DFT (r2SCAN) run on Cu₂BeSiSe₄ in I4̄ finished: E_f = -0.51 eV atom⁻¹
r²SCAN+rVV10 run on SiH₂ in Pnma finished: average volume per atom = 16.4 A^3/atom
a fit to the RPA's screening (on r²SCAN's bands) run on Cs₂Te₂S in Cc finished: inverse screening radius = 1.10 Å⁻¹
r²SCAN, of the electrons alone run on LiSc(CN₂)₂ in C2/m finished: double refraction = 0.772, optical refractive index = 2.040
r²SCAN, for the best-conducting or the mean polarisation run on Pd6SbTe2 in I4mm (remark: above a zero of ε1 at 3.10 eV that is too damped to count) finished: first plasmon energy Ep (best-conducting or mean polarisation) = 14.60 eV
rev-vdW-DF2 run on YSeI in Pmmn finished: average volume per atom = 34.8 A^3/atom
the Wannier-Mott model (on r²SCAN's masses and permittivity) run on Cd2OF2 in Cc finished: Eb (Wannier-Mott) = 0.318 eV, Wannier-Mott exciton radius = 6.7 angstrom
PBEsol, at 300 K with vibrations run on CaTaN₂ in R3̄m finished: atomic volume at 300 K with phonon contributions (PBEsol) = 11.93 A^3/atom